Calculated properties

formula & space group & system & functional & remark & isotropic hyperfine parameter a for zirconium-91 [MHz] \\
\hline
HfZrO4 & Pc & Si on Hf's site next to W on Hf's site, polar orthorhombic phase, Hf and Zr in alternate (001) planes, charge -1, spin 3/2, about C1 symmetry, nucleus: Zr with 7 O at 2.06 to 2.30 Å, 3.34 Å from the atom with the most spin & PBEsol on HSE06 geometries & hardly checked against measurements for such a metal; the isotropic part is numerically unsure by about 3 MHz; the isotropic part lacks core polarization & -7.19 \\
monoclinic ZrO2 & P21/c & Hf on Zr's site next to interstitial O, charge +1, spin 1/2, about C1 symmetry, nucleus: Zr with 7 O at 2.07 to 2.27 Å, 3.23 Å from the atom with the most spin & DD-PBE0 on HSE06 geometries & this charge is never the stable one; the isotropic part is numerically unsure by about 3 MHz; the isotropic part lacks core polarization & 3.57 \\
hexagonal La$_{2}$O$_{3}$ & - & $\mathrm{Hf_{La}}$-$\mathrm{Zr_{La}}$ complex, charge +1, spin 1/2, about Cs symmetry, nucleus: Zr with 5 O at 2.05 to 2.16 Å, part of the defect and with the most spin & PBEsol on HSE06 geometries & this charge is never the stable one; the isotropic part is numerically unsure by about 3 MHz; the isotropic part lacks core polarization & -4.50 \\
wurtzite AlN & P6$_{3}$mc, #186 & $\mathrm{Zn_{Al}}$-$\mathrm{Zr_{Al}}$ complex, charge -1, spin 1/2, about Cs symmetry, nucleus: Zr with 5 N at 1.99 to 2.70 Å, part of the defect and with the most spin & HSE & hardly checked against measurements for such a metal; much of the isotropic part may be the PAW potential's error; the isotropic part is numerically unsure by about 3 MHz; the orbital term is left out, and may be large; the isotropic part lacks core polarization & 99.2 \\
α-Al$_{2}$O$_{3}$ & R-3c, #167 & $\mathrm{Hf_{Al}}$-$\mathrm{Zr_{Al}}$ complex, charge +1, spin 1/2, about C3 symmetry, nucleus: Zr with 6 O at 2.02 to 2.18 Å, part of the defect and with the most spin & HSE & hardly checked against measurements for such a metal; much of the isotropic part may be the PAW potential's error; the isotropic part is numerically unsure by about 3 MHz; the orbital term is left out, and may be large; the isotropic part lacks core polarization & 27.7 \\
m-HfO$_{2}$ & - & $\mathrm{C_{O}}$-$\mathrm{Zr_{Hf}}$ complex, charge -1, spin 1/2, on the O site with 4 Hf at a mean 2.20 Å, about C1 symmetry, nucleus: Zr with 6 O at 2.06 to 2.30 Å and 1 C at 2.18 Å, part of the defect, 2.18 Å from the atom with the most spin & PBEsol on HSE06 geometries & this charge is never the stable one; the isotropic part is numerically unsure by about 3 MHz; the isotropic part lacks core polarization & -37.1 \\
O$_{4}$SiZr & I4$_{1}$/amd, #141 & $\mathrm{Al_{Si}}$-$\mathrm{N_{O}}$ complex, charge +3, spin 1/2, about C1 symmetry, nucleus: Zr with 8 O at 2.02 to 2.44 Å, 3.31 Å from the atom with the most spin & r2SCAN on HSE06 geometries & the isotropic part is numerically unsure by about 3 MHz; the isotropic part lacks core polarization; in a test radical the isotropic part was over 25% off the all-electron value & -13.0 \\
bixbyite O$_{3}$Y$_{2}$ & - & $\mathrm{Si_{Y}}$-$\mathrm{Zr_{Y}}$ complex, charge +1, spin 1/2, on the Y site with 6 O at a mean 2.28 Å and the Y site with 6 O at a mean 2.28 Å, about C1 symmetry, nucleus: Zr with 6 O at 2.05 to 2.76 Å, part of the defect and with the most spin & DD-PBE0 on HSE06 geometries & hardly checked against measurements for such a metal; this charge is never the stable one; much of the isotropic part may be the PAW potential's error; the isotropic part is numerically unsure by about 3 MHz; the orbital term is left out, and may be large; the isotropic part lacks core polarization & -129 \\